Simulation summary

| Crystal | Space group | measured | Functional | Result |
|---|---|---|---|---|
| (112) Ga2GeLi2O8Ti surface | P2221, #17 | - | r2SCAN | surface energy 1.39 J/m2 |
| RuIn3 | P42/mnm | - | r2SCAN | volume 22.5 Å³/atom |
| CsCuSnSe3 | Cmcm | - | r2SCAN+rVV10 | shear modulus 15 GPa; Young's modulus 40 GPa |
| CTi3 | Immm, #71 | - | r2SCAN | density 4.42 g/cm³; energy above competing phases 79 meV/atom; cohesive energy 5.89 eV/atom; states at Fermi level 0.90 per eV per atom |
| Ba2Ca2Fe5LaO13 | Ima2, #46 | - | r2SCAN+U | bulk modulus 133 GPa |
| As4CdMgSi2 | I-4, #82 | - | r2SCAN+rVV10 | volume 23.4 Å³/atom |
| Zn4P6ON12 | I-43m | - | r2SCAN | bulk modulus 169 GPa |
| As6Ca5Sn2 | Pbam, #55 | - | G0W0@r2SCAN (with r2SCAN's spin-orbit coupling added) | computed least direct gap by G0W0 with spin-orbit coupling 1.01 eV; computed excess of the least direct gap over the band gap by G0W0 with spin-orbit coupling 0.03 eV |
| Se3TeW2 | P3m1, #156 | - | HSE06 | computed band gap 1.29 eV |
| beta-GaS | P63/mmc, #194 | bulk modulus 37 GPa | r2SCAN | bulk modulus 24 GPa |
| La2O2(CN2) | Cmce | - | r2SCAN | shear modulus 42 GPa; Young's modulus 111 GPa |
| Mo2Nb2Tc2Ti | I4/mmm, #139 | - | r2SCAN | density 9.30 g/cm³; cohesive energy 6.27 eV/atom; states at Fermi level 0.331 per eV per atom |
| Bi2O2Se3Sr2 | C2/m, #12 | - | r2SCAN | density 6.42 g/cm³; energy above competing phases -53 meV/atom; cohesive energy 4.07 eV/atom |
| AuCa2Ge3 | Fmmm, #69 | - | r2SCAN | formation energy -0.67 eV/atom |
| HgMg24O32Zn7 | P4/mmm, #123 | - | HSE06 | computed band gap with spin-orbit coupling 2.50 eV |
| Cu4O8Ti3 | R-3m, #166 | - | HSE06 | computed least direct gap 2.05 eV; density 4.92 g/cm³; energy above competing phases 102 meV/atom |
| As7Cs6RbS15Si | P1, #1 | - | an optimally tuned hybrid (PBE-based) | tuned share of exact exchange at short range 30.4 %; spread of the Wannier function that it's tuned on 2.55 Å² |
| (01-12) Ga3NTi2 surface | P-3m1, #164 | - | r2SCAN+rVV10 | work function 3.91 eV |
| (001) Mo2O35V2W8 surface | P-1, #2 | - | band alignment in G0W0 (on r2SCAN's bands) | ionisation energy by G0W0 9.28 eV; electron affinity by G0W0 at the most stable face 6.81 eV |
| Au2Ga2Pr | P4/nmm, #129 | - | r2SCAN | volume 20.4 Å³/atom |
| O5Sc2Zn2 | R3m, #160 | - | G0W0@r2SCAN | computed band gap by G0W0 4.68 eV |
| MoTeTi | P4/nmm, #129 | - | rev-vdW-DF2 | density 7.56 g/cm³; energy above competing phases 120 meV/atom; states at Fermi level 0.54 per eV per atom |
| Ba2O6PbTi | Fm-3m, #225 | - | r2SCAN | volume 14.1 Å³/atom |
| HN5Ti4 | I4, #79 | - | r2SCAN | volume 9.3 Å³/atom |